First-principles data

* In7Ga24TiN32 (space group P-43m), (110) surface: r2SCAN E_surf 1.74 J m⁻²
* barium thiocyanate(11-1) surface (space group #15): r2SCAN E_surf 0.19 J m⁻²